Task: estimate the DD-PBE0 on HSE06 geometries result for manganese replacing gallium complexed with lithium replacing gallium (MnGa–LiGa) in wurtzite GaN [P63mc] (charge +1, spin 1/2, about Cs symmetry, nucleus: Mn with 4 N at 1.72 to 1.83 Å, part of the defect and with the most spin) (remark: transition-metal guests' couplings missed their lab check; the ground state is unsure; may not be the lowest state of this charge; may be spin-contaminated; the orbital term is left out, and may be large).
Answer: isotropic hyperfine constant a of ⁵⁵Mn -160 MHz and axial hyperfine constant b(⁵⁵Mn) (A∥ = A_iso + 2b) -39.7 MHz